* Ta in Im-3m, +1% biaxial strain in the (001) plane: CHGNet 0.3.0 (machine-learned potential) energy relative to the unstrained structure 1.312 meV/atom, mean in-plane stress (negative in compression) 1.181 GPa
* molybdenum dioxide, nanosheet, biaxially strained in plane by +2%: HSE06 calculated minimum direct energy gap 2.542 eV